First-principles data

compound  space group  case  measured  method  remark  E_surf [J/m2]
Co2HfSi2  I4/mmm  (100) surface, 9.3 Å film  -  optB86b-vdW  doubtful: it includes the strain energy of another functional's geometry  2.9
(010)-oriented Al3AsPSb surface  Imm2  8.2 Å film  -  PBE+D3(BJ)  doubtful: it includes the strain energy of another functional's geometry  0.9
(001)-oriented BNi surface  Cmcm  6.0 Å film  -  DFT (LDA)  doubtful: it includes the strain energy of another functional's geometry  3.0
(0001)-oriented alpha-quartz GeO2 surface  P3_221  5.7 Å film  -  rigid-ion Morse (force field)  -  2.3
MgTiB4  P6/mmm  (11-20) surface, 4.5 Å film  -  DFT (LDA)  -  3.7
(100)-oriented Mo2Ni2W surface  C2/m  4.0 Å film  -  DFT-PBE  -  2.6
(11-20)-oriented hR3-CaSi2 surface  -  9.5 Å film  -  WC  doubtful: it includes the strain energy of another functional's geometry  1.2
(110)-oriented HfN2Zr surface  P4/mmm  4.6 Å film  -  DFT-PBE  -  1.5
(010)-oriented PdPtTe4 surface  P2_1/c  10.2 Å film  -  PET-MAD-S 1.6+D3(BJ) (machine-learned potential)  -  0.4
(010)-oriented m-O2Zr surface  -  5.2 Å film  O2Zr (monoclinic, P21/c): mean surface energy 2.9 J/m² (surface enthalpy, hydrated surface, averaged over facets, calorimetry on nanoparticles)  PET-OMAD-S+D3(BJ) (machine-learned potential)  -  2.9
(100)-oriented InNi2Sc2 surface  P4/mbm  3.5 Å film  -  DFT-PBEsol  -  1.6
(100)-oriented InN5Sc4 surface  C2/m  18.4 Å film  -  MACE-MPA-0 (machine-learned potential)  -  2.8
(100)-oriented CoNi2Si6 surface  Immm  5.7 Å film  -  DFT (LDA)  doubtful: it includes the strain energy of another functional's geometry  1.9
(101)-oriented CuAl2-type NiZr2 surface  -  8.2 Å film  -  DFT (r2SCAN)  doubtful: it includes the strain energy of another functional's geometry  1.9
(010)-oriented AlIn2PSb2 surface  Imm2  6.6 Å film  -  DFT-PBE  doubtful: it includes the strain energy of another functional's geometry  0.5
(11-20)-oriented CSSiZn surface  R3m  8.2 Å film  -  PBE+D3(BJ)  doubtful: it includes the strain energy of another functional's geometry  1.1
(001)-oriented Al5Zn2 surface  C2/m  8.3 Å film  -  rSCAN  doubtful: it includes the strain energy of another functional's geometry  1.0
(010)-oriented PdSeTe surface  P2_1/c  9.6 Å film  -  DFT (r2SCAN)  doubtful: it includes the strain energy of another functional's geometry  0.4
(010)-oriented Ge5STe4 surface  Cm  6.1 Å film  -  DFT (LDA)  doubtful: it includes the strain energy of another functional's geometry  0.5
(110)-oriented zinc blende AlP surface  -  9.7 Å film  -  DFT (r2SCAN)  -  1.0
(101)-oriented ThCr2Si2-type As2BaRu2 surface  I4/mmm  4.0 Å film  -  DFT-PBE  -  1.2
(001)-oriented rutile HfO2 surface  P4_2/mnm  6.4 Å film  -  DFT-PBE  -  1.5
(100)-oriented B3NP2 surface  Imm2  6.0 Å film  -  LAK  doubtful: it includes the strain energy of another functional's geometry  1.2
YVO4  I41/amd  (110) surface, 10.0 Å film  -  PBEsol+U  doubtful: it includes the strain energy of another functional's geometry  0.9
(11-20)-oriented CdHgSSe surface  P3m1  8.4 Å film  -  DFT-PBE  doubtful: it includes the strain energy of another functional's geometry  0.2
FeCo2Ni  P4/mmm  (110) surface, 3.5 Å film  -  DFT-PBEsol  -  2.7
(101)-oriented Ca3Cl2Cu2O4 surface  I4/mmm  3.8 Å film  -  SevenNet-l3i5 (machine-learned potential)  -  0.7
Ga5AlN6  P31m  (10-10) surface, 14.4 Å film  -  DFT-PBE  -  1.7
(11-20)-oriented CoPd surface  R-3m  6.7 Å film  -  PET-OMat-S (machine-learned potential)  -  1.7
(11-20)-oriented La2O2Se surface  P-3m1  4.0 Å film  -  SevenNet-0+D3(BJ) (machine-learned potential)  -  0.9
(110)-oriented CoSiV surface  F-43m  7.7 Å film  -  PET-OMat-S (machine-learned potential)  -  2.5
(10-10)-oriented wurtzite SeZn surface  -  13.8 Å film  SeZn (F-43m): surface energy 0.6 J/m² ((110) face, fracture energy, fracture experiments)  DFT-PBE  doubtful: it includes the strain energy of another functional's geometry  0.3